Calculated properties

PET-OMat-S (machine-learned potential) predicts that Y6Ir3Co2NiZn3 (space group Imm2) has a bulk modulus K of 100 GPa.

HSE06 gives substitutional As on the N site (As_{N}) (site 1 of 7) in Al8N7P (space group #8) (substitution level 1/14) a computed largest gap near EF of 1.249 eV and a computed gap between the highest occupied and lowest unoccupied levels of 1.249 eV.